DFT results

Mn2AuSe4 (manganese gold selenide) [C2/m, no. 12]
functional: HSE
calculated bandgap: 0.00 eV

BaAg2GaSe4 [I222]
functional: r²SCAN+rVV10
average interband dielectric loss factor ε″ over the 800–2500 nm band: 6.0